transition state of the gas-phase protolysis WH2Cp2 + CH3C(O)OH → WH(CH3C(O)O)Cp2 + H2, along the singlet reaction coordinate
functional: ωB97X-D3(BJ)
W-H distance (breaking bond): 2.30 Å
W-H Mayer bond order (breaking bond): 0.20
H-O distance (breaking bond): 1.82 Å
H-O Mayer bond order (breaking bond): 0.00
W-O distance (forming bond): 2.77 Å
W-O Mayer bond order (forming bond): 0.27